DFT results

- Pd₇Se₂ (space group #14): r²SCAN B0 145 GPa
- Ni₂Te₄Br (space group #63): r2SCAN+rVV10 shear modulus of elasticity 11 GPa, E 29 GPa
- NbWSeS3 (space group Pm): r2SCAN+D4 shear modulus of elasticity 33 GPa, E 82 GPa
- KBa₈Ag₇Te₈F₈(100) slab (space group #119): r2SCAN+rVV10 E_surf 0.67 J m⁻²
- Y₂AuSe (space group #63): r²SCAN computed band gap 0.00 eV
- Y16NiRu15O48 (space group P-1): r²SCAN heat of formation -2.45 eV atom⁻¹
- Mg₂CdO₃ (space group #164): r²SCAN heat of formation -2.34 eV atom⁻¹
- GaTi₃N₂(101̄1) slab (space group #194): r²SCAN E_surf 1.89 J m⁻²
- CaMgF₄(221̄) slab (space group #15): r²SCAN E_surf 0.66 J m⁻²
- La3CuN3 (space group P4/mmm), neutral N vacancy, N-rich: r²SCAN E_form 2.99 eV
- Hf₄N₃(101) slab (space group #12): r²SCAN electron work function 3.05 eV
- Mn₅Al₂Ge (space group #139): r²SCAN maximum on-site magnetic moment 3.81 μ_B, spontaneous magnetization 0.00 T, spin polarization ratio at the Fermi energy (absolute value) 0.00 %, energy of the lowest non-ferromagnetic order relative to the ferromagnetic state -83 meV per magnetic atom